Q: What does r²SCAN give for a Ga atom (bonded to 4 O; 3.29 Å from the defect) at an O vacancy holding one H (charge -1; as H on metal; the missing O was bonded to 1 In, 1 Ga and 1 Zn; nearest metals In at 1.6 Å, Ga at 1.7 Å, Zn at 2.5 Å, Zn at 2.7 Å and Ga at 3.7 Å) in amorphous InGaZnO4 (remark: such values missed their lab check; a learned potential made the glass; metals trap two of the electrons, and in HSE06 such forms are almost never as stable as charge +1)?
A: The ⁷¹Ga NMR quadrupolar coupling parameter C_Q is 9.0 MHz and the quadrupolar asymmetry parameter ηQ is 0.16.